Simulation summary

| Formula | Space group | Method | Bulk modulus K [GPa] |
|---|---|---|---|
| TiRuIrSn | Imm2 | DFT-PBEsol | 231 |
| SrCo2Ga5 | Immm | DFT-PBEsol | 74 |
| Fe5CoPt4 | Pmmm | EAM (force field) | 193 |
| Rb3Li2I5 | Immm | PET-OMAD-S (machine-learned potential) | 14 |
| Fe4Co8SiGe3 | Pm-3m | PET-OMat-S (machine-learned potential) | 174 |
| CuAgV2O6 | Immm | PET-MAD-S 1.6 (machine-learned potential) | 228 |
| CuNi3V4O14 | P1 | DFT-r2SCAN | 96 |
| Sc3RuCoAl4 | P-6 | MACE-MPA-0 (machine-learned potential) | 108 |
| Ca6AuZn5 | Cmmm | DFT-PBEsol | 40 |
| Zn2Al3 | P-3m1 | PET-OMAD-S (machine-learned potential) | 79 |
| Pd3PtP2Te6 | P-3m1 | MACE-MPA-0 (machine-learned potential) | 42 |
| Ti2Ni2CuAl5 | P4/mbm | EAM (force field) | 82 |